Crystal & Space group & Case & Method & Filled surface-state position with respect to the VB maximum [eV] & Scalar surface stress ½ Tr f (positive if tensile) [N/m] \\
\hline
TiGe$_{2}$O$_{6}$(11$\bar{1}$) surface & No. 15 & O termination above Ge & r2SCAN meta-GGA & 0.35 & 0.2 \\